| Formula | Space group | Case | Functional | Remark | Result |
|---|---|---|---|---|---|
| Ga₄In₁₀Se₂₁ | #159 | scheme: MBD-FI, parts: layers | HSE06+TS (on r2SCAN+rVV10's structures) | - | interlayer binding energy at the HSE06+TS level 19.5 meV/Å² |
| BeCN₂ | #119 | - | HSE06 | - | theoretical band gap 5.01 eV |
| Co₃Ni₅O₈ | #229 | - | r2SCAN+U | - | theoretical band gap 3.15 eV |
| CaNaSbO₄ | #91 | - | r²SCAN | - | hole self-trapping energy 0.94 eV; hole polaron level above the VBM 2.26 eV |
| Sr2Al8C7 | R-3m | - | r²SCAN | - | net spin moment 0.00 μ_B/atom |
| Bi₂Rh | #157 | - | r2SCAN+rVV10 | - | formation energy -0.16 eV/atom |
| Pt₂NiTh₃ | #63 | (201) face, spin-restricted | r²SCAN | - | work function 3.11 eV |
| V₂AsSe | #187 | - | r²SCAN | - | theoretical band gap 0.23 eV |
| Sn3Ge19Si4 | C2 | - | HSE06 | - | theoretical band gap 0.92 eV |
| Bi2Zr6O15 | Pc | - | r²SCAN | - | Wulff area fraction of the main facet family 63 %; elongation of the Wulff shape 1.04 |
| Sr2CuZn | P63/mmc | - | r2SCAN+rVV10 | - | cell volume per atom 32.2 Å³ per atom |
| FeGaV2O8 | C2/m | - | r2SCAN+U | - | modulus of elasticity in shear 60 GPa; Young modulus 151 GPa |
| CsTl3F4 | Pm | (201) surface | r2SCAN+rVV10 | perhaps lowered by a distortion | γ_surf 0.32 J/m² |
| Ta₁₈N₂₉ | #8 | spin-restricted | r²SCAN | - | volumetric mass density 9.93 g/cm3; E_coh 7.23 eV/atom; density of states at the Fermi energy 0.07 per eV per atom |
| Be₂MgN₂ | #164 | face: (0 0 1) | r²SCAN | - | weighted surface energy of the Wulff shape 1.25 J/m²; Wulff area fraction of the main facet family 88 %; flatness of the equilibrium crystal shape 1; elongation of the Wulff shape 1.07; ECS sphericity 0.84; formation energy E_f of 5 nm NPs -1.129 eV/atom |
| AgBa₂Li₂AsTe₂ | #164 | (0001) face | r2SCAN+rVV10 | - | γ_surf 0.35 J/m² |
| ZrAgH | P4/nmm | (001) surface | RPBE | - | E_ads(H) from RPBE -0.02 eV; E_ads(N) from RPBE -0.21 eV; RPBE adsorption energy difference E_ads(H) − E_ads(N) 0.20 eV |
| Ca8Gd15AuO32 | R-3m | - | HSE06 | the magnetic order is undecided | net spin moment 0.34 μ_B/atom |
| Nb₃Bi₂BaCsO₁₂ | #8 | - | r²SCAN | - | compression modulus 76 GPa |
| CuAl3O6 | P-1 | - | r²SCAN | - | formation energy -2.60 eV/atom |
| SnIn₂CdP₄ | #82 | - | DD-r2SCANH with spin-orbit coupling | - | theoretical band gap 1.24 eV |
| Be₂Si₂C₃ | #137 | - | DD-r2SCANH | - | theoretical band gap 1.95 eV |
| ordered Os₂Ge₀.₅Si₂.₅ | #18 | - | r²SCAN | - | high-frequency dielectric constant ε∞ (r2SCAN) 17.87 |
| NiHfGe | #62 | - | r²SCAN | - | net spin moment 0.00 μ_B/atom |